{"compound": "4H-silicon carbide", "space_group": "P63mc", "system": "B–O defect pair (B(C)–O(C)), 4H structure, net charge 0, Cs-symmetric geometry", "method": "r²SCAN", "mean O–Si distance (defect O to 2 Si neighbours) [Å]": 1.814, "mean B–Si distance (defect B to 4 Si neighbours) [Å]": 1.917, "total spin magnetic moment [Bohr magnetons]": 1}